[r²SCAN] boron subarsenide (B6As), (01-12) surface plane, outermost layer 3 B, subsurface As, from the bulk band edges: CBM depth below vacuum = 3.35 eV
[HSE06] BaGe(AsO4)2 [C2/m], (001) surface plane, outermost layer a half-occupied layer of Ba, subsurface O, from the bulk band edges: CBM depth below vacuum = 0.25 eV
[r2SCAN+U] Al2V4O9 [C2/c], (100) surface, ending in O over V2O2, from the bulk band edges: CBM depth below vacuum = 4.58 eV
[r2SCAN+U] tetragonal spinel ZnMn2O4, (101) surface plane, outermost layer a half-occupied layer of Mn, subsurface Zn, from the bulk band edges: CBM depth below vacuum = 2.78 eV
[r²SCAN] usovite (Ba2CaMgAl2F14), (310) surface plane, outermost layer 3 F, subsurface 2 F, from the bulk band edges: CBM depth below vacuum = 0.81 eV
[r²SCAN] Ag3P11 [Cm], (20-1) surface, ending in 2 P over Ag, from the bulk band edges: CBM depth below vacuum = 3.84 eV
[r²SCAN] Cu2ScO4 [C2/c], (11-1) surface, ending in O over O and 3 Cu, from the bulk band edges: CBM depth below vacuum = 6.47 eV
[r2SCAN+U] orthorhombic perovskite TbFeO3, (100) surface plane, outermost layer 2 O, subsurface Tb, from the bulk band edges (remark: 4f levels left out): CBM depth below vacuum = 3.55 eV
[r²SCAN] chalcopyrite AgGaSe2, (110) surface plane, outermost layer Se, subsurface AgGa, from the bulk band edges: CBM depth below vacuum = 4.82 eV
[HSE06] strontium tungsten oxide SrW2O6 [C2/m], (021) surface plane, outermost layer O, subsurface O and W, from the bulk band edges: CBM depth below vacuum = 2.96 eV
[HSE06] lanthanum gadolinium oxide La5Gd3O12 [P1], (001) surface plane, outermost layer LaO2, subsurface O and 2 La, from the bulk band edges: CBM depth below vacuum = -0.21 eV
[r²SCAN] AgGaGeO4 [I-4], (100) surface plane, outermost layer O, subsurface O and AgGaGe, from the bulk band edges: CBM depth below vacuum = 6.05 eV
[HSE06] SrAg2MnV2O8 [C2/c], (10-2) surface plane, outermost layer O, subsurface O, O and V, from the bulk band edges: CBM depth below vacuum = 3.51 eV
[HSE06] yttrium silver tin selenide YAgSn2Se4 [P2/m], (10-1) surface plane, outermost layer a half-occupied layer of AgSnSe2, subsurface YSnSe2, from the bulk band edges: CBM depth below vacuum = 4.07 eV
[r²SCAN] T′-phase Nd2CuO4, (103) surface plane, outermost layer a half-occupied layer of O, subsurface O and Nd, from the bulk band edges (remark: 4f levels left out): CBM depth below vacuum = 5.25 eV
[r²SCAN] ZnB2O4 [C2/c], (010) surface, ending in 2 O over Zn and 2 B, from the bulk band edges: CBM depth below vacuum = 3.02 eV